First-principles data

crystal  symmetry  system  theory  mean distance to the nearest neighbour [Å]  mean distance from the V site to its 6 nearest neighbours [Å]
VReS2Te2  Pm, #6  on the lattice of MoReS2Te2  PBE+D3(BJ)  2.461  2.519